{"compound": "free-standing single-layer graphene", "system": "one impact of a neutral 50 eV Ar atom, θi = 75° from the normal, impact parameters b1 = 1.77 Å and b2 = 1.39 Å (both top-layer C), Ts = 0 K, depth = 0 at the topmost host atom, negative above", "method": "r2SCAN molecular dynamics", "remark": "one trajectory, not a mean", "E_kin,slab(t = 0.8 fs) [eV]": 0.00, "E_kin,slab(t = 5 fs) [eV]": 0.00, "E_kin,slab(t = 9.2 fs) [eV]": 0.00, "E_kin,slab(t = 13.4 fs) [eV]": 0.00, "E_kin,slab(t = 17.6 fs) [eV]": 0.00, "E_kin,slab(t = 21.8 fs) [eV]": 0.01}
{"compound": "fluorinated monoclinic HfO2(-111), with 18.3 F per nm², after adding 6.1 HF per nm²", "system": "one impact of a neutral 50 eV Ar atom, along the normal, aimed 0.1 Å from the highest Hf atom, closest distance of the line 1.11 Å to F 1.6 Å above the top and 1.72 Å to F 1.2 Å above the top, with the slab at 0 K, depths taken from the host's highest atom, positive beneath, negative above", "method": "r2SCAN molecular dynamics", "remark": "the total energy wasn't well conserved; one trajectory, not a mean", "E_kin,slab(t = 27.4 fs) [eV]": 23.58, "E_kin,slab(t = 37.3 fs) [eV]": 27.94, "E_kin,slab(t = 46 fs) [eV]": 27.30, "E_kin,slab(t = 54.6 fs) [eV]": 28.22, "E_kin,slab(t = 62.9 fs) [eV]": 27.04, "E_kin,slab(t = 103.2 fs) [eV]": 18.69}
{"compound": "α-quartz SiO₂(0001) with 9.7 geminal silanols per nm² after 6.3 OH per nm² were exchanged for F", "system": "one impact of a neutral 50 eV Ar atom, incident along the normal, aimed at a point 0.1 Å from the highest Si atom, on a line that passes 1.10 Å from F 0.1 Å above the top and 1.50 Å from O 0.4 Å below the top, slab at 0 K, depths below the host's highest atom, negative above it", "method": "r2SCAN molecular dynamics", "remark": "one trajectory, not a mean", "E_kin,slab(t = 0.8 fs) [eV]": 0.00, "E_kin,slab(t = 5 fs) [eV]": 0.00, "E_kin,slab(t = 9.2 fs) [eV]": 0.03, "E_kin,slab(t = 13.6 fs) [eV]": 1.06, "E_kin,slab(t = 18.6 fs) [eV]": 9.87, "E_kin,slab(t = 22.2 fs) [eV]": 18.76}
{"compound": "bare (100)-oriented MgO surface", "system": "one impact of a neutral 5 eV H atom, incident along the normal, aimed at a point 0.1 Å from the highest Mg atom, on a line that passes 0.10 Å from Mg at the top and 0.09 Å from O 2.1 Å below the top, slab at 0 K, depths below the host's highest atom, negative above it", "method": "r2SCAN molecular dynamics", "remark": "one trajectory, not a mean", "E_kin,slab(t = 12.7 fs) [eV]": 0.61, "E_kin,slab(t = 14.8 fs) [eV]": 0.54, "E_kin,slab(t = 17 fs) [eV]": 0.46, "E_kin,slab(t = 58.4 fs) [eV]": 0.43}
{"compound": "Mo(110) surface with θ_O = 0.5 ML in threefold hollow sites and (2×1) order", "system": "one impact of a neutral 35 eV Ar atom, along the normal, aimed 0.1 Å from the highest Mo atom, closest distance of the line 1.77 Å to O 1.1 Å above the top and 1.78 Å to O 1.1 Å above the top, with the slab at 0 K, depths taken from the host's highest atom, positive beneath, negative above", "method": "r2SCAN molecular dynamics", "remark": "one trajectory, not a mean", "E_kin,slab(t = 33.9 fs) [eV]": 19.95, "E_kin,slab(t = 43.3 fs) [eV]": 15.50, "E_kin,slab(t = 52.4 fs) [eV]": 11.95, "E_kin,slab(t = 61.5 fs) [eV]": 13.09, "E_kin,slab(t = 79.6 fs) [eV]": 9.65, "E_kin,slab(t = 88.6 fs) [eV]": 9.23}
{"compound": "bare (100)-oriented TiN surface", "system": "one impact of a neutral 50 eV Ar atom, along the surface normal, projectile path 0.63 Å from N at the top and 1.49 Å from Ti 0.2 Å down from the top, 0 K slab, depths from the highest atom of the host, negative above it", "method": "r2SCAN molecular dynamics", "remark": "one trajectory, not a mean", "E_kin,slab(t = 245.9 fs) [eV]": 13.55, "E_kin,slab(t = 370.6 fs) [eV]": 10.04}
{"compound": "bare (100) face of Ge with tilted dimers in p(2×2) periodicity", "system": "one impact of a neutral 15 eV Ar atom, perpendicular incidence, path 1.00 Å from one Ge lying 1.6 Å below the top and 1.57 Å from a second Ge lying 3.0 Å below the top, slab temperature 0 K, depths referenced to the highest host atom, positive downward", "method": "r2SCAN molecular dynamics", "remark": "one trajectory, not a mean", "E_kin,slab(t = 1.3 fs) [eV]": 0.00, "E_kin,slab(t = 8.9 fs) [eV]": 0.00, "E_kin,slab(t = 16.6 fs) [eV]": 0.00, "E_kin,slab(t = 24.4 fs) [eV]": 0.02, "E_kin,slab(t = 33 fs) [eV]": 0.32, "E_kin,slab(t = 39.2 fs) [eV]": 1.33}
{"compound": "GaN(0001) at an Cl coverage of 3/4 relative to the outermost Ga atoms", "system": "one impact of a neutral 15 eV Ar atom, along the normal, aimed 0.1 Å from the highest Ga atom, closest distance of the line 1.78 Å to Cl 1.8 Å above the top and 1.85 Å to Cl 1.8 Å above the top, with the slab at 0 K, depths taken from the host's highest atom, positive beneath, negative above", "method": "r2SCAN molecular dynamics", "remark": "one trajectory, not a mean", "E_kin,slab(t = 1.3 fs) [eV]": 0.00, "E_kin,slab(t = 8.9 fs) [eV]": 0.00, "E_kin,slab(t = 16.6 fs) [eV]": 0.01, "E_kin,slab(t = 24.8 fs) [eV]": 0.28, "E_kin,slab(t = 30.4 fs) [eV]": 1.16, "E_kin,slab(t = 34.6 fs) [eV]": 2.36}